the interstitial O2 molecule in InGaZnO4 (amorphous, low density, 5.53 g/cm³) (at a site beside a void where it rests at charge 0 as a triplet O2 molecule, with O bonded to no metal, and O bonded to Zn at 2.38 Å) was studied in DD-PBE0 (remark: a learned potential made the glass; not checked against measurements, and a related check on crystals missed; one site in one model), where its charge-state transition level (0/2−) under the CBM equals 0.83 eV, its charge-state transition level (0/−) under the CBM equals 1.03 eV and its charge-state transition level (−/2−) under the CBM equals 0.62 eV.